{"formula": "single platinum solute atom on a substitutional site 4.6 Å below the (101̄0) surface of ruthenium", "xc": "r²SCAN+rVV10 on rescaled rev-vdW-DF2 geometries", "remark": "the same calculation in rev-vdW-DF2 missed its lab check on pure metals", "substitution energy (Pt taken from solid Pt, Ru returned to solid Ru) [eV]": -0.08}
{"formula": "layered hexagonal (held flat) AlN with Sc on 25% of the cation sites", "case": "clamped to the wurtzite phase's (0001) plane at -1% biaxial strain, one quasi-random Al36Sc12N48 cell", "xc": "r²SCAN+rVV10", "effective coordination number of Al": 3.4, "mean bond length of Al [Å]": 1.820, "effective coordination number of Sc": 4.2, "mean bond length of Sc [Å]": 2.019, "effective coordination number of N": 3.4, "mean bond length of N [Å]": 1.856}
{"formula": "β-Pt₃Nb", "case": "r²SCAN geometry, a < b < c setting", "xc": "PBEsol", "product ρλ of resistivity and mean free path (constant mean free path, from the conductivity's mean over directions) [×10⁻¹⁶ Ω m²]": 23.8}
{"formula": "silyl-transfer reaction SiCl₄ + SiHCl₃ → Si₂Cl₆ + HCl in the gas phase", "xc": "ωB97M-V//ωB97X-D3(BJ)", "remark": "not checked against measurements", "reaction enthalpy at 298 K [kJ/mol]": 95.1, "Gibbs energy of reaction at 100 °C and 1 bar [kJ/mol]": 101.0, "Gibbs energy of reaction at 200 °C and 1 bar [kJ/mol]": 103.7, "Gibbs energy of reaction at 300 °C and 1 bar [kJ/mol]": 106.4, "Gibbs energy of reaction at 400 °C and 1 bar [kJ/mol]": 109.2}
{"formula": "neutral Rb atom interacting with a second neutral Rb atom in vacuum", "case": "pair energy minus the sum of the isolated-atom energies, lowest state found", "xc": "scalar-relativistic MP2", "remark": "not checked against measurements", "interaction energy (3.5 Å apart) [eV]": -0.189}
{"formula": "otherwise uncovered (101̄0) surface of GaN", "case": "reaction CH3* + H* → CH4(g) (recombinative desorption) at two bonded surface atoms (Ga-CH3 and N-H), lateral cell area of 1.32 nm²", "xc": "rev-vdW-DF2//r²SCAN+rVV10", "remark": "not checked against measurements", "reaction energy (to the separated products) [eV]": 1.50, "reaction energy (to the adsorbed products, before desorption) [eV]": 1.30, "desorption energy of the gaseous product [eV]": 0.19}
{"formula": "low-density a-InGaZnO₄ (ρ = 5.24 g/cm³)", "case": "Ga atom (bonded to 4 O; 3.01 Å from the defect) at an O vacancy holding one H (charge +1; as H on metal; the missing O was bonded to 1 Ga and 2 Zn; nearest metals Ga at 1.9 Å, Zn at 2.1 Å, Zn at 2.2 Å, Zn at 3.0 Å and Ga at 3.0 Å)", "xc": "r2SCAN", "remark": "not checked against measurements; a learned potential made the glass; includes a lasting rearrangement of the glass; without the cell's charged background, about 0.2 eV higher per unit of positive charge; with the core hole its sign may differ", "initial-state Ga 1s binding-energy shift (relative to its element's mean in the defect-free film) [eV]": 0.02, "initial-state Ga 1s binding-energy shift (relative to the same atom without the defect) [eV]": 0.23}
{"formula": "oxygen vacancy near the a-HfO₂/a-SiO₂ interface", "case": "1.2 Å into the amorphous HfO2 from interface 1, total charge 0, reaction: the O vacancy + H2 → 2 H on its cations", "xc": "HSE06", "remark": "one path at one site in one model; the H2 is bound to the site; may include a change elsewhere in the stack; not checked against measurements", "forward barrier [eV]": 0.15, "reverse barrier [eV]": 1.99, "reaction energy (final less initial state) [eV]": -1.84}
{"formula": "Ta(CH₃) on Al-terminated Al₃Ta(110)", "xc": "rev-vdW-DF2", "net Bader charge on the adsorbate [e]": -0.27, "work function change on adsorption (one adsorbate per 1.4 nm²) [eV]": 0.06, "highest harmonic wavenumber of the adsorbate [cm-1]": 2980}
{"formula": "gas-phase reaction ZnEt → Zn + Et", "xc": "r²SCAN-D4//PBE0-D3(BJ)", "bond dissociation enthalpy at 298 K [kJ/mol]": 51.1}
{"formula": "N on O's site in amorphous In-Zn oxide (In:Zn = 1:2)", "case": "at an O site originally bonded to In at 2.11 Å, In at 2.13 Å, In at 2.26 Å, In at 2.32 Å, Fermi level at the conduction band minimum, against ½N2 and ½O2", "xc": "r2SCAN", "remark": "a learned potential made the glass; not checked against measurements, and a related check on crystals missed; a single hole may be bound too weakly; one site in one model", "formation energy (charge 0) [eV]": 4.81}
{"formula": "regular Ge-O bond near the interface of GeO2 on Ge(001)", "case": "1.4 Å into the amorphous GeO2 from interface 1, total charge 0, reaction: Ge-O + HF → Ge-F + H-O", "xc": "r2SCAN", "remark": "one path at one site in one model; may include a change elsewhere in the stack; the bonds that change differ from those named; the reactants have a lower arrangement; not checked against measurements", "energy of the initial state relative to the neutral site alone and HF in the gas [eV]": -0.26}